formula & space group & system & method & remark & result \\
\hline
low-density amorphous SiO2 & - & one Cl2 molecule, at one cell's lowest site, centred 3.65 Å from the nearest atom of the undisturbed glass, closest contact Cl to O 2.79 Å & r2SCAN+rVV10 & not checked against measurements; the glass is a bond-switching model & energy of solution from the gas phase (negative if energetically favourable) -0.56 eV; E_sol(with ZPE) − E_sol(without ZPE) 0.02 eV \\
an extra Ni atom in hydrogenated amorphous silicon nitride (SiN:H) with 20% H & - & charge -1, Fermi level at mid-gap, mean over cells' lowest sites & r2SCAN+rVV10 on r2SCAN geometries & not checked against measurements; the glass is a bond-switching model; the guest binds to a flaw of the glass in some cells & E_sol (ref. bulk Ni) 1.75 eV; E_sol (ref. free Ni atom) -3.10 eV \\
CNTi2 & I41/amd & Ag on the N site, an ordered alloy & DFT-r2SCAN & not checked against measurements & dissolution energy of Ag with bulk Ag and N2 as reference states 8.05 eV \\
Ru & P63/mmc & interstitial P, most stable site, P next to 6 Ru, P taken from PH3 with release of H2 & RPBE on rescaled r2SCAN geometries & not checked against measurements; the small cell strains the interstitial, raising its energy & solution energy without ZPE correction 3.25 eV; dissolution energy with r2SCAN zero-point correction 3.12 eV \\
MoSi2 & I4/mmm & Ni on the Si site & DFT-r2SCAN & not checked against measurements; may not be converged with the cell's size & solution energy of Ni relative to bulk Ni and bulk Si 1.62 eV \\
Si2Ti & Fddd & V_Ti–N complex, N next to 2 Si, including the vacancy's formation, N taken from N2 gas, removed Ti referred to the pure element & r2SCAN+rVV10 on rescaled r2SCAN geometries & not checked against measurements & solution energy without ZPE correction 4.03 eV; dissolution energy with r2SCAN zero-point correction 4.05 eV \\
P2O5-SiO2 glass with an atomic ratio Si:P of 8:1 (model composition Si32P4O74) & - & one Xe atom, at one cell's lowest site, centred 3 Å from the nearest atom of the undisturbed glass, closest contact Xe to O 3.21 Å & r2SCAN+rVV10 & not checked against measurements; the glass is a bond-switching model & energy of solution from the gas phase (negative if energetically favourable) -0.19 eV; E_sol(with ZPE) − E_sol(without ZPE) 0.01 eV \\
NTi2 & P42/mnm & Ni on the N site, rich limits set by the pure elements or spontaneous vacancies, ignoring other compounds & PBEsol on r2SCAN geometries & not checked against measurements & Ni impurity formation energy in the Ti-rich limit, referenced to bulk Ni 1.98 eV; Ni impurity formation energy in the N-rich limit, referenced to bulk Ni 6.40 eV \\